Computed values

tetragonal Ba₂InO₃Cl in P4/nmm
functional: r2SCAN
electron density-of-states effective mass: 0.40 m_0
N_C (300 K): 6.4e+18 cm⁻³
spacing of the two lowest CBs: 0.13 eV
hole mass: 0.94 m_0
DOS effective mass m*_DOS (holes): 2.3 m_0
effective density of states for holes at T = 300 K: 8.7e+19 cm⁻³

monoclinic AuAlSe₂ in P2₁/m
functional: r2SCAN+rVV10
unscreened Drude plasma energy: 1.53 eV
lowest principal unscreened plasma frequency: 0.17 eV
energy of the lowest plasmon mode: 14.98 eV
opaque-surface solar absorptance α_sol: 71 %
luminous transmittance T_lum for a 10 nm thin film: 76 %
width of the hyperbolic frequency range: 0.05 eV